Computed values

Task: estimate the ωB97M-V//ωB97X-D3(BJ) result for the reaction NiH⁻(g) → Ni(g) + H⁻(g) (remark: not checked against measurements; the double hybrid and the other functionals disagree; a ground state's spin is unsure).
Answer: dissociation energy at 0 K 2.55 eV

Task: estimate the r²SCAN on r²SCAN+rVV10 geometries result for a C atom (in C9H23Al2O2; bonded to H, O and 2 C; one of 2 alike) of the adsorbed product of the step O-SiMe3* + [AlMe2(OiPr)]2 → O-Al2Me3(OiPr)2* + SiMe4 (earlier: SiMe3(NMe2) binds at O-H and loses NMe2 as HNMe2) on α-cristobalite SiO2(101) surface with 4.9 single silanol groups per nm² (θ = 0.61 nm⁻²) (remark: the product may have lower forms).
Answer: Bader effective charge of carbon in the ground state 0.49 e, net Bader charge of the core-ionized carbon atom, core-hole charge included -0.59 e, number of electrons gained by the adsorbate on core-hole formation from Bader analysis, which overestimates the charge transfer 0.06 and highest minus lowest initial-state C 1s core-level shift (CLS) among like atoms 0.15 eV

Q: What does r²SCAN + a Boltzmann size-effect model give for γ-titanium monoaluminide ((110) single crystal, transport along [1-10], fully diffuse surface scattering (p = 0)) (remark: not checked against measurements; its bulk resistivity comes from a calculation that missed its lab check)?
A: The thin-film resistivity at 295 K and 5 nm thickness is 22.9 micro-ohm cm, the thin-film resistivity at 295 K and 10 nm thickness is 18.6 micro-ohm cm and the thin-film resistivity at 295 K and 20 nm thickness is 16.3 micro-ohm cm.

Q: What does r²SCAN+rVV10 give for the reaction Si-O + NH3 → Si-NH2 + H-O of one molecule with one Si-O bond in OSG (SiCOH) with one methyl group per Si atom (modeled as Si22C22O33H66) (at a typical Si–O–Si linkage of 148°, breaking bond 1.63 Å, target Si bonded to 3 O and 1 C, leaving O to 2 Si) (remark: this method missed its lab check on reaction energies; the glass is a bond-switching model)?
A: The reaction energy relative to the gas-phase molecule and the pristine glass (negative = exothermic) is 0.57 eV.

Task: estimate the PBE0-D3(BJ)//ωB97X-D3(BJ) result for the gas-phase dissociative electron attachment e⁻ + Mo(SiMe3)F5 → MoF5 + SiMe3⁻ (remark: not checked against measurements; the neutral has a lower form).
Answer: thermochemical threshold at 0 K 0.69 eV

Q: What does r²SCAN give for a Zn atom (neighbours O at 1.99, 2.00 and 2.03 Å; H at 1.73 Å; nearest metal Zn at 2.73 Å; 1.73 Å from the defect) at an O vacancy holding one H (charge +1; as H on metal; the missing O was bonded to 1 In, 1 Ga and 1 Zn; nearest metals In at 2.1 Å, Zn at 2.4 Å, Ga at 3.3 Å, In at 3.5 Å and Zn at 3.7 Å) in InGaZnO4 (amorphous, low density, 5.24 g/cm³) (remark: such values missed their lab check; a learned potential made the glass; includes a lasting rearrangement of the glass)?
A: The C_Q (e²qQ/h) of ⁶⁷Zn is 14.1 MHz and the asymmetry parameter η of the electric field gradient tensor is 0.86.

Q: What does harmonic transition-state theory on optB88-vdW//rev-vdW-DF2 give for the reaction Rh(cod)(Cp)* → Rh(cod)* + (Cp)* on Rh(211) (cod: 1,5-cyclooctadiene) (remark: the same calculation in rev-vdW-DF2 missed its lab check on barriers)?
A: The log10 of the rate constant of the forward reaction in s⁻¹ at 200 °C is 11.5, the log10 of the rate constant of the forward reaction in s⁻¹ at 300 °C is 11.8, the log10 of the rate constant of the forward reaction in s⁻¹ at 400 °C is 12.0, the base-10 logarithm of the per-site reverse rate constant in s⁻¹ at 300 °C and unit coverages is -3.3 and the log10 of the probability of reaction per surface impingement from the gas at 300 °C is 0.0.

Task: estimate the optB88-vdW//r²SCAN+rVV10 result for H2 adsorbed on amorphous Si3N4 with 4.3 NH2 and 4.3 NH per nm², carrying the product of Mo(CO)6 → Mo(CO)5* + CO (1.16 nm² of surface per supercell) (remark: not checked against measurements; one patch of a glass that a learned potential made; the slab has a lower form).
Answer: molecular adsorption energy, E(surface + molecule) − E(surface) − E(molecule) -0.14 eV